Simulation summary

F3O3V2 (space group P1), Mo-on-vanadium substitution (site 1 of 4), 1 of 12 replaced | SOGGA | calculated largest spacing between adjacent energy levels near the Fermi level: 1.369 eV | calculated energy of the lowest unoccupied state relative to the highest occupied state: 0.207 eV
Ge3N4 (space group P31c), Cr substituting for Ge (site 2 of 2), 1 in 12 | DFT (PBEsol) | calculated largest spacing between adjacent energy levels near the Fermi level: 0.781 eV | calculated energy of the lowest unoccupied state relative to the highest occupied state: 0.781 eV
GeO8Ti3 (space group P2), neutral Ge on the Ti site (site 3 of 3), simulation box of 24 atoms | HSE06 hybrid DFT | calculated largest spacing between adjacent energy levels near the Fermi level: 3.808 eV | calculated energy of the lowest unoccupied state relative to the highest occupied state: 3.808 eV
Ba3O9Ti2Zr (space group Amm2), neutral Ba-site vacancy (site 2 of 2), simulation box of 30 atoms | DD-PBE0 | calculated largest spacing between adjacent energy levels near the Fermi level: 3.110 eV | calculated energy of the lowest unoccupied state relative to the highest occupied state: 0.000 eV | net magnetic moment of the simulation cell (spin only): 2 μB | maximum site-projected spin moment: 0.528 μB
Cr2GeMnS6 (space group R3), neutral H interstitial, simulation box of 30 atoms | HSE12 (remark: doubtful) | calculated largest spacing between adjacent energy levels near the Fermi level: 0.373 eV
NiRe2O8 (nickel perrhenate) (space group P-3m1), Mo-on-Re substitution, 1 of 6 replaced | DD-RSH-CAM | calculated largest spacing between adjacent energy levels near the Fermi level: 3.515 eV | calculated energy of the lowest unoccupied state relative to the highest occupied state: 2.921 eV | net magnetic moment of the simulation cell (spin only): 7 μB | maximum site-projected spin moment: 1.858 μB
ordered Ga0.75Al0.25As (space group P21), Zn-on-Ga substitution (site 3 of 3), 1 of 12 replaced | HSE06 hybrid DFT | calculated largest spacing between adjacent energy levels near the Fermi level: 0.210 eV | calculated energy of the lowest unoccupied state relative to the highest occupied state: 0.000 eV [experiment: Ga0.75Al0.25As (alloy, F-43m): band gap 1.81 eV (film, 300 K, direct, reflectivity)]
ordered Ga0.25Al0.75Sb (space group Cc), Cd-on-Al substitution (site 1 of 3), 1 of 12 replaced | HSE06 hybrid DFT | calculated largest spacing between adjacent energy levels near the Fermi level: 1.258 eV | calculated energy of the lowest unoccupied state relative to the highest occupied state: 0.000 eV